Computed values

Calculations on the band of the C-C stretch of CH3 bonded to C (mixed with the rock of CH3 bonded to C; the higher in wavenumber of 2 such; 2 modes per cell) at the reacting site after the step O-SiMe3* + [AlMe2(OiPr)]2 → O-Al2Me3(OiPr)2* + SiMe4 (earlier: SiMe3(NMe2) binds at O-H and loses NMe2 as HNMe2) on α-cristobalite SiO2(101) with 4.9 single silanols per nm² (1.6 nm² cell) with rev-vdW-DF2 (remark: the product may have lower forms) yield a ⟨d⟩ of the stretching bonds of 1.520 Å.

With r2SCAN+rVV10, we obtain for the band of the Hf-N stretch of NH2 bonded to Hf (the higher in wavenumber of 2 such; one mode per cell) at the reacting site after the step N-HfCl2(NH2)* + NH3 → N-HfCl(NH2)2* + HCl (earlier: HfCl4 binds at N-H and loses Cl as HCl, then NH3 replaces the grafted group's Cl with NH2, releasing HCl) on β-Si3N4(0001) with 6.0 NH2 and 6.0 NH per nm² (1.5 nm² cell) (remark: the product may have lower forms) a ⟨d⟩ of the stretching bonds of 2.080 Å and a Cartesian IFC between the bonded atoms in the bond direction of 13.9 eV/Å².

Calculations on the band of the antisymmetric C-H stretch of CH3 bonded to Mo and Si (2 modes per cell) at the reacting site after the step SiMe3(NMe2) → SiMe3* + NMe2* on pristine Mo(110) (computational cell 1.1 nm² in area) with rev-vdW-DF2 (remark: the product may have lower forms) yield a ⟨d⟩ of the stretching bonds of 1.103 Å.

With r2SCAN+rVV10, we obtain for the band of the Si-N stretch of NH2 bonded to Si (3 modes per cell) at the reacting site after the step N-H* + MoO2Cl2 → N-MoO2Cl* + HCl on NH2/H-terminated Si(100)-(2×1) (one of each per dimer, all NH2 on the same side of the dimer row) (computational cell 1.2 nm² in area) (remark: the product may have lower forms) a ⟨d⟩ of the stretching bonds of 1.744 Å, a Cartesian IFC between the bonded atoms in the bond direction of 19.8 eV/Å² and a contrib. of named motion to band of 75 %.